DFT results

Crystal, Space group, Functional, Result
Sc2ZrGa, P4/mmm, DFT-r2SCAN, ε_2^inter(0.5 eV) 29; ε_2^inter(0.75 eV) 33; ε_2^inter(1 eV) 37; ε_2^inter(1.25 eV) 35; ε_2^inter(1.5 eV) 30; ε_2^inter(2 eV) 18
monoclinic Sr₂Cu₂Si, "C2/c, No. 15", DFT-r2SCAN, ε_2^inter(0.5 eV) 42; ε_2^inter(0.75 eV) 44; ε_2^inter(1 eV) 39; ε_2^inter(1.25 eV) 32; ε_2^inter(1.5 eV) 22; ε_2^inter(2 eV) 13
rhombohedral Sr₂LaMg₉, "R3̄m, No. 166", DFT-r2SCAN, ε_2^inter(0.5 eV) 105; ε_2^inter(0.75 eV) 57; ε_2^inter(1 eV) 41; ε_2^inter(1.25 eV) 25; ε_2^inter(1.5 eV) 16; ε_2^inter(2 eV) 10
DyCuSn, P63mc, DFT-r2SCAN, ε_2^inter(3 eV) 12; ε_2^inter(5 eV) 9.6
ZrTiPdCu, P4mm, DFT-r2SCAN, ε_2^inter(3 eV) 13; ε_2^inter(5 eV) 8.3
monoclinic Au₃InGaSn, "P2₁/m, No. 11", DFT-r2SCAN, ε_2^inter(0.5 eV) 163; ε_2^inter(0.75 eV) 85; ε_2^inter(1 eV) 60; ε_2^inter(1.25 eV) 46; ε_2^inter(1.5 eV) 38; ε_2^inter(2 eV) 21
tetragonal La₂CoGaSn, "P4/mmm, No. 123", DFT-r2SCAN, ε_2^inter(3 eV) 14; ε_2^inter(5 eV) 8.3
monoclinic SrNiIn, "C2/m, No. 12", DFT-r2SCAN, ε_2^inter(0.5 eV) 60; ε_2^inter(0.75 eV) 42; ε_2^inter(1 eV) 31; ε_2^inter(1.25 eV) 25; ε_2^inter(1.5 eV) 19; ε_2^inter(2 eV) 12
monoclinic Mg₄Ag₅Au, "C2/m, No. 12", DFT-r2SCAN, ε_2^inter(3 eV) 4.1; ε_2^inter(5 eV) 3.2
rhombohedral Cu₃TiTe₃Se, "R3m, No. 160", r2SCAN+rVV10, ε_2^inter(0.5 eV) 8.6; ε_2^inter(0.75 eV) 4.0; ε_2^inter(1 eV) 3.9; ε_2^inter(1.25 eV) 3.0; ε_2^inter(1.5 eV) 1.9; ε_2^inter(2 eV) 6.1
orthorhombic IrPd₅Zn₆, "Cmmm, No. 65", DFT-r2SCAN, ε_2^inter(0.5 eV) 57; ε_2^inter(0.75 eV) 35; ε_2^inter(1 eV) 20; ε_2^inter(1.25 eV) 17; ε_2^inter(1.5 eV) 15; ε_2^inter(2 eV) 14
monoclinic Ta₂TeSe₂, "P2₁/m, No. 11", DFT-r2SCAN, ε_2^inter(3 eV) 11; ε_2^inter(5 eV) 10
tetragonal ZnGa₈, "I4/mmm, No. 139", DFT-r2SCAN, ε_2^inter(3 eV) 5.4; ε_2^inter(5 eV) 1.0
monoclinic Y₂Ir₂Sn, "C2/c, No. 15", DFT-r2SCAN, ε_2^inter(0.5 eV) 72; ε_2^inter(0.75 eV) 38; ε_2^inter(1 eV) 27; ε_2^inter(1.25 eV) 22; ε_2^inter(1.5 eV) 20; ε_2^inter(2 eV) 17
tetragonal CuAu₄Zn₄, "I4/mmm, No. 139", DFT-r2SCAN, ε_2^inter(3 eV) 8.3; ε_2^inter(5 eV) 4.6
rhombohedral Sc₂MgAu₄Sn, "R3̄m, No. 166", DFT-r2SCAN, ε_2^inter(0.5 eV) 77; ε_2^inter(0.75 eV) 56; ε_2^inter(1 eV) 44; ε_2^inter(1.25 eV) 31; ε_2^inter(1.5 eV) 26; ε_2^inter(2 eV) 17